First-principles data

compound & space group & case & method & result \\
\hline
Co2BiO6 & P-31m & - & r2SCAN+rVV10 & density of states within about 0.4 eV of the Fermi level 0.504 states/eV per atom; spin polarisation near the Fermi level -56.01 %; largest spin moment on one atom 0.401 μB \\
hexagonal Ni$_{3}$Sn & - & Ag$_{Sn}$ center, 1 in 6 & DFT (PBEsol) & density of states within about 0.4 eV of the Fermi level 1.156 states/eV per atom \\